rhombohedral MgZn₄SSe₄ in R3m, no. 160 was studied in DFT-r2SCAN, where its harmonic average of the effective mass of holes over crystal directions equals 0.374 m_0.
Within DFT-PBE, rhombohedral LaScBiAlO₆ in R3, no. 146 is found to have a mean high-frequency relative permittivity of 5.185, a static refractive index n(0) averaged over directions of 2.277 and a birefringence (n_e − n_o) of -0.299.
Au_{Os} in tetragonal ThOs₂Si₂ in I4/mmm, no. 139 (1 in 10) was studied in r2SCAN+rVV10, where its DOS near E_F (about ±0.4 eV) equals 0.387 states/eV per atom.
A 2D sheet of trigonal TiAsI in P3m1, no. 156 (2 layers) was studied in HSEsol (remark: doubtful), where its ionization potential (IP) equals 6.10 eV.
Mg substituting for Si (site 4 of 5) in Ge5Si9 in C2 (11.1% Mg) was studied in DFT (LDA), where its theoretical gap between the highest occupied and lowest unoccupied levels equals 0.000 eV.
orthorhombic PtPdGe₂ in Pmn2₁, no. 31 was studied in DFT-r2SCAN, where its DOS near E_F (about ±0.4 eV) equals 0.286 states/eV per atom.
Within DFT-PBEsol, monoclinic Mg₂Cd₂ZnHg₃Te₈ in Cm, no. 8 is found to have a mixing energy relative to MgCdHg₂Te₄ and MgCdZn₂Te₄ in the Pmm2 structure of 1.009 meV per atom.
Within rev-vdW-DF2, Vac_{Pt} (q = 0) in trigonal HfPtSe₄ in P-3m1, no. 164 (24-atom cell) is found to have a DOS near E_F (about ±0.4 eV) of 0.265 states/eV per atom.